First-principles data

Ga₃PAsSb [No. 156], at the lattice parameters of In₃PAsSb by DFT (r2SCAN) → lowest optical phonon at the zone centre (negative if imaginary) 54.68 cm⁻¹
zinc-blende GaSb, ε_biax = +4.5% in the (001) plane, all other strains zero by DFT-PBEsol → lowest optical phonon at the zone centre (negative if imaginary) 195.9 cm⁻¹
ZrSi₅N₈ [No. 6] by SevenNet-l3i5 (machine-learned potential) → lowest optical phonon at the zone centre (negative if imaginary) 48.20 cm⁻¹
WZr₂SnS₈ [No. 12] by PET-OMAD-S (machine-learned potential) → lowest optical phonon at the zone centre (negative if imaginary) 48.76 cm⁻¹
Heusler VMn₂Al by MACE-MPA-0 (machine-learned potential) → lowest optical phonon at the zone centre (negative if imaginary) 211.4 cm⁻¹
In₃GaPSb₂As [No. 25], -3% uniaxial deformation along [001], cell otherwise fixed by PET-OMat-S (machine-learned potential) → lowest optical phonon at the zone centre (negative if imaginary) 42.78 cm⁻¹
TiZrCN [No. 123], -1.5% strain applied along the [100] axis by DFT-PBEsol → lowest optical phonon at the zone centre (negative if imaginary) 242.4 cm⁻¹
GaP, two-dimensional structure by GFN1-xTB (tight binding) → lowest optical phonon at the zone centre (negative if imaginary) -62.38 cm⁻¹
RuCoAl₂ [No. 123], pressurized to 6 GPa by DFT-PBEsol → lowest optical phonon at the zone centre (negative if imaginary) 192.7 cm⁻¹
Ga4PAs3 [P-43m] by PET-OMat-S (machine-learned potential) → lowest optical phonon at the zone centre (negative if imaginary) 72.93 cm⁻¹
GaBNSb [No. 187], at the lattice parameters of AlBNSb by vdW-DF-cx → lowest optical phonon at the zone centre (negative if imaginary) -266.4 cm⁻¹
NbSe₂, two-dimensional structure, both in-plane lattice constants changed by +1% by DFT (LDA) → lowest optical phonon at the zone centre (negative if imaginary) 130.1 cm⁻¹